Simulation summary

We ran transition-state theory on ωB97M-V//r²SCAN+rVV10 on the reaction [C2H3O2]* + Hf(OtBu)4 → OtBu* + [C2H3O2]Hf(OtBu)3 (Hf(OtBu)4 = tetrakis(tert-butoxo)hafnium) at a full inhibitor layer of acetic acid (bound by AcOH + OH* → C2H3O2* + H2O; 3.4 per nm²), less one molecule per cell, on amorphous SiO2 with 4.1 OH/nm² (10 Pa gas pressure, 1.45 nm² cell) (remark: not checked against measurements; one patch of a glass that a learned potential made; the slab has a lower form; with estimated vibrations) and found that its log10 of the first-order rate constant for reaction of the adsorbed species, in s⁻¹, at 250 °C is 5.9.